DFT results

hexagonal Sc$_{10}$Sb$_3$Te$_3$ (space group P$\bar{6}$2m)
functional: mBEEF
density of electronic states g(E) within roughly 0.4 eV on either side of the Fermi level: 0.754 states/eV per atom

orthorhombic tungsten titanium vanadium oxide WTi$_2$VO$_8$ (space group Cmmm), nitrogen substituting for oxygen (next to 2 Ti and 1 V), 1 in every 16 substituted
functional: DFT-PBEsol
remark: not the ground state
density of electronic states g(E) within roughly 0.4 eV on either side of the Fermi level: 0.442 states/eV per atom
spin polarization around the Fermi energy: 47.85 %
total magnetization of the cell: 4.659 μ_B
maximum spin magnetic moment on a single atom: 1.477 μ_B

orthorhombic Y-Pd-Ga-Sn compound Y$_2$Pd$_4$GaSn$_3$ (space group C222)
functional: DFT-HSE06
density of electronic states g(E) within roughly 0.4 eV on either side of the Fermi level: 0.408 states/eV per atom

Ta2Nb4MoC7 (space group R-3m)
functional: DFT-r2SCAN
density of electronic states g(E) within roughly 0.4 eV on either side of the Fermi level: 0.379 states/eV per atom

trigonal Ta$_2$TiSiC$_4$ (space group P3m1)
functional: r2SCAN+SOC
density of electronic states g(E) within roughly 0.4 eV on either side of the Fermi level: 0.369 states/eV per atom

tetragonal Ti$_2$Ni$_2$Cu$_2$InAl (space group P$\bar{4}$m2), neutral titanium vacancy (14-fold site), simulation box of 32 atoms
functional: DFT-HSE06
density of electronic states g(E) within roughly 0.4 eV on either side of the Fermi level: 0.387 states/eV per atom

Ca2Pd9Sb4 (space group P-3m1), Y substituting for Ca, 25% Y
functional: DFT-r2SCAN
density of electronic states g(E) within roughly 0.4 eV on either side of the Fermi level: 0.470 states/eV per atom

CsCl-type ruthenium monosilicide, copper substituting for silicon, 1 in every 16 substituted
functional: DFT-PBEsol
density of electronic states g(E) within roughly 0.4 eV on either side of the Fermi level: 0.246 states/eV per atom